Computed values

hexagonal magnesium tungsten nitride MgWN₂ (P6₃/mmc, #194) (temperature: 300) was studied in Boltzmann equation in PET-MAD, on a structure that the potential relaxed and DFT didn't, where its proportion of lattice thermal conductivity due to interband phonon tunnelling at 300 K (Boltzmann transport, machine-learned interatomic potential) equals 0.23 %, its fractional four-phonon scattering rate Γ4/Γ_tot of heat-carrying phonons at 300 K from the Boltzmann transport equation (BTE) using an ML interatomic potential equals 4.0 %, its cutoff MFP giving half of the total lattice thermal conductivity at 300 K by the BTE with a machine-learned force field equals 106.8 nm, its a-axis lattice thermal conductivity at 300 K (BTE, machine-learned potential) equals 85.10 W/m-K, its κph,b (300 K, MLIP + BTE) equals 85.10 W/m-K and its c-axis lattice thermal conductivity at 300 K from the Boltzmann transport equation with a machine-learned potential equals 33.71 W/m-K.
Within a fit to the RPA's screening (on r2SCAN's bands), CdIn2SiP4 (I-42m) is found to have a screening wave vector of 1.21 Å⁻¹.